Computed values

With r²SCAN+rVV10//rev-vdW-DF2, we obtain for CH3N(CH2)CH3 on Al/Ir-terminated IrAl(110) (remark: the same calculation in rev-vdW-DF2 missed its lab check) a formation energy (against CH4(g), NH3(g) and H2(g)) of 2.06 eV. Calculations on C atom adsorbed on the Ru(0001) surface with RPBE//rev-vdW-DF2 (remark: the same calculation in rev-vdW-DF2 missed its lab check) yield a formation energy (against CH4(g) and H2(g)) of 1.46 eV. Calculations on Mo(CH2CHCH2)Cp adsorbed on Mo(111) with r²SCAN+rVV10//rev-vdW-DF2 (remark: the same calculation in rev-vdW-DF2 missed its lab check) yield a formation energy (against Mo(s), CH4(g) and H2(g)) of 6.09 eV. Calculations on CH2CHCH2 adsorbed on Co/Si-terminated CoSi(100) with RPBE//rev-vdW-DF2 (remark: the same calculation in rev-vdW-DF2 missed its lab check) yield a formation energy (against CH4(g) and H2(g)) of 2.90 eV. Calculations on cyclic CCCHCHCHCH adsorbed on the Rh(111) surface with optB88-vdW//rev-vdW-DF2 (remark: the same calculation in rev-vdW-DF2 missed its lab check) yield a formation energy (against CH4(g) and H2(g)) of 5.99 eV. With DD-PBE0, we obtain for F_O in a-InGaZnO4 (cooling rate 270 K/ps) (O site with nearest neighbors before doping at 1.89, 1.95, 2.10 Å (Zn) and 2.17 Å (In), EC − EF = 0, energies referred to ½F2 and ½O2) (remark: a learned potential made the glass; not checked against measurements; one site in one model; includes a lasting rearrangement of the glass) a formation energy (charge -1) of -0.72 eV. Calculations on RhH(PF3) adsorption on Si-terminated MnP-type RhSi(011), axes ordered b < a < c with rev-vdW-DF2 (remark: this method missed its lab check) yield a formation energy (against Rh(s), HF(g), PH3(g) and H2(g)) of -3.03 eV. With rev-vdW-DF2, we obtain for SiF2CH3 on Si-terminated h-MoSi2(10-11) (remark: this method missed its lab check; some starts fell apart, so it may be short-lived) a formation energy (against CH4(g), SiH4(g), HF(g) and H2(g)) of -2.87 eV. Calculations on fluorine interstitial (F_i) in amorphous In-Zn oxide with In:Zn = 1:5 (site of a twofold-coordinated fluoride anion at charge -1, F–In distances of 2.13 and 2.38 Å, Fermi energy at the conduction band edge, with respect to ½F2) with HSE06 (relaxed in HSE06) (remark: a learned potential made the glass; not checked against measurements; one site in one model) yield a formation energy (charge -1) of -3.28 eV. With optB88-vdW//rev-vdW-DF2, we obtain for adsorbed Ru(CH3C(O)CC(CH3)O) fragment on the Al-terminated (100) facet of RuAl (remark: the same calculation in rev-vdW-DF2 missed its lab check) a formation energy (against Ru(s), CH4(g), H2O(g) and H2(g)) of 4.50 eV. Calculations on Ir(Me-amd) adsorbed on Ir(111) (Me-amd: N,N'-dimethylacetamidinate) with r²SCAN+rVV10//rev-vdW-DF2 (remark: the same calculation in rev-vdW-DF2 missed its lab check) yield a formation energy (against Ir(s), CH4(g), NH3(g) and H2(g)) of 4.67 eV. With RPBE//rev-vdW-DF2, we obtain for SiH3SiH2* on Ni/Si-terminated NiSi(111) with Si* preadsorbed at 2.6 nm⁻² (1.16 nm² of surface per periodic cell) (remark: the same calculation in rev-vdW-DF2 missed its lab check on clean surfaces) a formation energy (against SiH4(g) and H2(g)) of -0.17 eV and a change in adsorption energy from the clean surface (positive if weaker) of 0.21 eV. With RPBE//rev-vdW-DF2, we obtain for CH3CH(CH3)NCCH3* on Si-terminated CoSi2(111) (remark: the same calculation in rev-vdW-DF2 missed its lab check) a formation energy (against CH4(g), NH3(g) and H2(g)) of 5.13 eV. With rev-vdW-DF2, we obtain for Ta(CO)* on the N-terminated ε-TaN(10-11) surface (remark: this method missed its lab check) a formation energy (against Ta(s), CH4(g), H2O(g) and H2(g)) of 1.28 eV. With RPBE//rev-vdW-DF2, we obtain for Ni(CH2CHCH2)Cp adsorbed on Si-terminated NiSi2(111) (remark: the same calculation in rev-vdW-DF2 missed its lab check) a formation energy (against Ni(CH2CHCH2)Cp(g)) of -0.45 eV and a formation energy (against Ni(s), CH4(g) and H2(g)) of 10.18 eV. Calculations on amorphous Ga-Zn-O (Ga:Zn = 5:1) containing one interstitial N2 molecule (adjacent to a void, where the charge 0 state is an N2 molecule with no metal bound to either N, Fermi energy at the conduction band edge, relative to gaseous N2) with DFT-HSE06 (remark: a learned potential made the glass; not checked against measurements; without dispersion; one site in one model) yield a formation energy (charge 0) of 1.11 eV. With optB88-vdW//rev-vdW-DF2, we obtain for surface-bound SiI on PtSi (011) in the b < a < c axis setting, Si-terminated (remark: the same calculation in rev-vdW-DF2 missed its lab check; some starts fell apart, so it may be short-lived) a formation energy (against SiH4(g), HI(g) and H2(g)) of -1.28 eV. Calculations on atomic H adsorbed on Si-terminated C54-TiSi2(111) precovered with 8.8 Br per nm² (1.36 nm² cell) with rev-vdW-DF2 (remark: this method missed its lab check on clean surfaces; the surface itself rearranges; the layer has a lower arrangement that the search missed; the search may have missed a lower arrangement of the layer; may include a further rebuilding of the surface; the layer is metastable) yield a formation energy (against H2(g)) of -0.39 eV and a change in adsorption energy from the clean surface (positive if weaker) of -0.13 eV. Calculations on interstitial O2 in a-InGaZnO with In:Ga:Zn = 1:1:2 (site beside a cavity, triplet O2 when q = 0, no metal–O bond at either end, n-type limit with EF at the CBM, vs. O2 gas) with HSE06 (relaxed in HSE06) (remark: a learned potential made the glass; not checked against measurements, and a related check on crystals missed; without dispersion; one site in one model) yield a formation energy (charge 0) of 0.93 eV and a formation energy (charge -1) of 0.24 eV. With HISS, we obtain for the N-for-O substitution in amorphous In-Zn oxide with 1 In to every 1 Zn (O site with nearest neighbors before doping at 1.97, 1.98, 2.02 Å (Zn) and 2.21 Å (In), EC − EF = 0, energies referred to ½N2 and ½O2) (remark: a learned potential made the glass; not checked against measurements, and a related check on crystals missed; one site in one model) a formation energy (charge +1) of 5.80 eV and a formation energy (charge -1) of 3.93 eV. With DD-PBE0, we obtain for the N-for-O substitution in amorphous In-Ga oxide with 3 In to every 1 Ga (site: O, original coordination: 3 In (2.14, 2.19, 2.28 Å), Fermi level: CBM, reference states: ½N2 and ½O2) (remark: a learned potential made the glass; not checked against measurements, and a related check on crystals missed; a single hole may be bound too weakly; one site in one model) a formation energy (charge 0) of 4.73 eV. With DD-PBE0, we obtain for N_O in amorphous In-Ga-Zn-O (In:Ga:Zn = 1:4:1) (site: O, original coordination: 3 Ga (1.88, 1.89, 2.00 Å), Fermi level: CBM, reference states: ½N2 and ½O2) (remark: a learned potential made the glass; not checked against measurements, and a related check on crystals missed; a single hole may be bound too weakly; one site in one model; may include the glass's own relaxation) a formation energy (charge 0) of 5.05 eV. Calculations on Al(N(CH3)2)(iPr-amd) adsorbed on Al-terminated θ-CuAl2(001) (iPr-amd: N,N'-diisopropylacetamidinate) with rev-vdW-DF2 (remark: this method missed its lab check) yield a formation energy (against Al(s), CH4(g), NH3(g) and H2(g)) of 5.57 eV. With optB88-vdW//rev-vdW-DF2, we obtain for MoH(NH2)Cp2 adsorbed on Mo/N-terminated β-Mo2N(001) (remark: the same calculation in rev-vdW-DF2 missed its lab check; some starts fell apart, so it may be short-lived) a formation energy (against Mo(s), CH4(g), NH3(g) and H2(g)) of 7.61 eV.